Computed values

Task: estimate the r²SCAN result for Si substituting for Al at the Σ5 (210)[001] symmetric tilt grain boundary in L12 Al3Sc (2.68 solute atoms per nm²).
Answer: minimum Si–Al separation 2.52 Å, minimum Si–Sc separation 2.81 Å and Δδ_n (normal expansion, relative to clean GB) -0.12 Å